First-principles data

We ran DFT (r2SCAN) on one impact of a neutral 50 eV Ar atom on Si(100)-(2×1):H with one H per dimer Si atom (incident at 75° from the normal, on a line that passes 1.98 Å from H 1.4 Å above the top and 1.01 Å from H 1.4 Å above the top, slab at 0 K) (remark: not checked against measurements; a longer run might end differently; one trajectory, not a mean) and found that its energy of the relaxed post-impact slab and all outgoing species at rest, relative to the initial slab plus the isolated projectile is 2.51 eV.
When one impact of a neutral 25 eV Ar atom on fluorinated monoclinic HfO2(-111), with 18.3 F per nm², after adding 3.1 HF per nm² (straight down the normal, aimed 1.60 Å off the F atom sitting 2.5 Å below the top and 0.76 Å off the F atom sitting 3.6 Å below the top, slab at 0 K) is calculated with PBEsol on r²SCAN geometries (remark: not checked against measurements; one trajectory, not a mean; too near zero to tell its sign), the energy of the relaxed post-impact slab and all outgoing species at rest, relative to the initial slab plus the isolated projectile is 0.10 eV.